{"formula": "Cd1 S1 Se1 Zn1", "sg": "Pmm2", "case": "(001) biaxial strain, ε = -0.8%", "xc": "Stillinger-Weber (force field)", "strain energy [meV/atom]": 1.038, "half-trace of the in-plane stress tensor (compression negative) [GPa]": -0.880}
{"formula": "Fe1 K1 S1 Se1", "sg": "Cc", "case": "(001) biaxial strain, ε = +2.4%", "xc": "MACE-MPA-0 (machine-learned potential)", "remark": "not the ground state", "strain energy [meV/atom]": 2.833, "half-trace of the in-plane stress tensor (compression negative) [GPa]": 0.668}